Simulation summary

At the r2SCAN level, triclinic KNaS2O7 (space group No. 2) shows a calculated smallest direct band-gap energy Eg,dir of 6.34 eV. At the HSE06 level, tetragonal NbO2 (space group No. 88) shows an electronic contribution to the dielectric constant of 7.84, an optical refractive index of 2.80, an optical birefringence of 0.243, a below-gap reflectance of 0.224 and an optical polarizability of 5.83 Å³ per formula unit. When NbO2 (low-temperature phase (distorted rutile), I41/a) is measured, the electronic permittivity is 7.2 (in the basal plane, 298 K, IR reflectance oscillator fit). According to r2SCAN, tetragonal AgMg2GaS4 (space group No. 121) (remark: signs depend on the cell's orientation) has a piezoelectric strain coefficient d14 of -8.9 pC/N and a piezoelectric strain coefficient d36 of -6.9 pC/N. According to r2SCAN, orthorhombic CuCrHfS4 (space group No. 74) has an rms atomic displacement of copper per Cartesian direction at 298 K of 0.102 Å, an rms atomic displacement of chromium per Cartesian direction at 298 K of 0.078 Å, an rms atomic displacement of hafnium per Cartesian direction at 298 K of 0.090 Å and an rms atomic displacement of sulfur per Cartesian direction at 298 K of 0.082 Å.